Calculated properties

We ran DFT-r2SCAN on orthorhombic V₃W (#71) and found that its density of states within about 0.2 eV of the Fermi level is 1.285 states/eV per atom and its mean Fermi velocity is 3.644 10⁵ m/s. We ran DFT-PBEsol on tetragonal CuO (cupric oxide) (#131) (under +4.5% shear between [001] and [100]) and found that its density of states within about 0.2 eV of the Fermi level is 0.546 states/eV per atom, its mean Fermi velocity is 3.040 10⁵ m/s, its energy relative to the unstrained cell is 0.612 meV/atom and its shear stress is 0.446 GPa. When monoclinic Sr₂Ru₂CP₂ (#12) is calculated with optB88-vdW, the density of states within about 0.2 eV of the Fermi level is 0.509 states/eV per atom. When rhombohedral Fe₃N₂ (#167) (ferromagnetic alignment) is calculated with DFT-HSE06, the density of states within about 0.2 eV of the Fermi level is 0.258 states/eV per atom, the spin polarisation near the Fermi level is -2.26 % and the largest spin moment on one atom is 3.004 μB.